The (101) surface of Au2Sn (I4/mmm) (10.2 Å film) was studied in GGA-PBEsol, where its work function Φ equals 4.3 eV.
Within r²SCAN, the (0 0 1) MoV$_{10}$ surface (C2/m, No. 12) (slab thickness = 5.6 Å) is found to have a work function Φ of 3.7 eV.